First-principles data

- Cs3TlCd2Ti2O8 (P-4): DFT (LDA) cell volume per atom 18.6 Å3/atom
- AgZrMg (P4/nmm, No. 129): DFT-PBEsol cell volume per atom 19.9 Å3/atom
- ZnAgPSO₃ (P1, No. 1): DFT-HSE06 cell volume per atom 16.4 Å3/atom
- InCuY (P6̄2m, No. 189): DFT-PBEsol cell volume per atom 20.3 Å3/atom
- EuCd2Sb2 (P-3m1): DFT-PBEsol cell volume per atom 28.4 Å3/atom
- FeRbCsH₄ (I4̄m2, No. 119): DFT-PBEsol cell volume per atom 21.8 Å3/atom
- AgAu₂SrGe (Imm2, No. 44): r2SCAN+D3(BJ)-ATM cell volume per atom 21.8 Å3/atom
- Al₂Te₅ (I4/m, No. 87): DFT-HSE06 cell volume per atom 32.7 Å3/atom
- SnAu₂Sr₃ (P4/mmm, No. 123): PET-OMat-S (machine-learned potential) cell volume per atom 30.0 Å3/atom
- CrIr2Zn (P4/mmm): DFT-PBEsol cell volume per atom 13.1 Å3/atom
- LaSe₂ (Immm, No. 71): DFT-PBEsol cell volume per atom 28.3 Å3/atom
- KRbGe₂H₆ (Pm, No. 6): DFT-r2SCAN cell volume per atom 17.9 Å3/atom